First-principles data

[r2SCAN meta-GGA] hexagonal zinc sulphide, electron self-trapping (remark: no self-trapped carrier was found): trapping energy E_trap = 0.00 eV
[r2SCAN meta-GGA] BiGa2S4 in P4/nnc, electron self-trapping: trapping energy E_trap = 0.34 eV, level depth from the CBM (E_CBM − E) = 1.19 eV, lattice deformation energy = 0.85 eV
[r2SCAN meta-GGA] 2H-CuAlO2 in P63/mmc, self-trapped hole (remark: no self-trapped carrier was found): trapping energy E_trap = 0.00 eV
[r2SCAN meta-GGA] 3R-AgRhO2, self-trapped hole (STH) (remark: no self-trapped carrier was found): trapping energy E_trap = 0.00 eV
[r2SCAN meta-GGA] ZrCoBi in F-43m, self-trapped electron (remark: no self-trapped carrier was found): trapping energy E_trap = 0.00 eV
[r2SCAN+rVV10] CdGaSbS in R3m, self-trapped hole (STH) (remark: no self-trapped carrier was found): trapping energy E_trap = 0.00 eV
[r2SCAN meta-GGA] Ca3SeS2 in P-3m1, electron self-trapping (remark: no self-trapped carrier was found): trapping energy E_trap = 0.00 eV
[r2SCAN+rVV10] Cd2TeSe in I-42d, self-trapped hole (remark: no self-trapped carrier was found): trapping energy E_trap = 0.00 eV
[r2SCAN meta-GGA] zircon (ZrSiO4), self-trapped hole (STH): trapping energy E_trap = 0.32 eV, height of the level above the top of the valence band = 1.27 eV, lattice deformation energy = 0.95 eV, migration barrier = 0.12 eV
[r2SCAN meta-GGA] Sr2YSbO6 in P21/c, self-trapped hole: trapping energy E_trap = 0.66 eV, height of the level above the top of the valence band = 1.90 eV, lattice deformation energy = 1.24 eV
[r2SCAN+rVV10] ordered ZnTe0.75Se0.25 in P-43m, electron self-trapping (remark: no self-trapped carrier was found): trapping energy E_trap = 0.00 eV
[r2SCAN meta-GGA] Ag2P3 in C2/m, self-trapped hole (STH) (remark: no self-trapped carrier was found): trapping energy E_trap = 0.00 eV
[r2SCAN meta-GGA] K2Ag4S3 in C2/m, self-trapped hole (remark: no self-trapped carrier was found): trapping energy E_trap = 0.00 eV
[r2SCAN meta-GGA] SrCa5O6 in C2/m, electron self-trapping (remark: no self-trapped carrier was found): trapping energy E_trap = 0.00 eV
[r2SCAN+rVV10] tetradymite-type Sb2Te2Se in R-3m, self-trapped hole (remark: no self-trapped carrier was found): trapping energy E_trap = 0.00 eV
[r2SCAN meta-GGA] tetragonal β-bismuth(III) oxide, self-trapped hole (STH): trapping energy E_trap = 0.39 eV, height of the level above the top of the valence band = 1.09 eV, lattice deformation energy = 0.70 eV
[r2SCAN meta-GGA] lithium hexathiohypodiphosphate in P-3m1, electron self-trapping: trapping energy E_trap = 0.68 eV, level depth from the CBM (E_CBM − E) = 1.94 eV, lattice deformation energy = 1.26 eV, migration barrier = 0.41 eV
[r2SCAN meta-GGA] AlN in Fm-3m, self-trapped hole (remark: no self-trapped carrier was found): trapping energy E_trap = 0.00 eV
[r2SCAN meta-GGA] Bi2W2O9 in Pbcn, electron self-trapping: trapping energy E_trap = 0.19 eV, level depth from the CBM (E_CBM − E) = 0.92 eV, lattice deformation energy = 0.73 eV
[r2SCAN meta-GGA] antifluorite magnesium germanide in Fm-3m, electron self-trapping (remark: no self-trapped carrier was found): trapping energy E_trap = 0.00 eV
[r2SCAN meta-GGA] Cd3ZnS4 in P-43m, self-trapped hole (remark: no self-trapped carrier was found): trapping energy E_trap = 0.00 eV
[r2SCAN+rVV10] ordered Mg0.5Hg0.25Zn0.25Se in I-42m, self-trapped hole (STH) (remark: no self-trapped carrier was found): trapping energy E_trap = 0.00 eV
[r2SCAN meta-GGA] NaCdAs in Pnma, self-trapped hole (STH) (remark: no self-trapped carrier was found): trapping energy E_trap = 0.00 eV
[r2SCAN+rVV10] AgCuZnSiTe4 in I-4, self-trapped hole (STH) (remark: no self-trapped carrier was found): trapping energy E_trap = 0.00 eV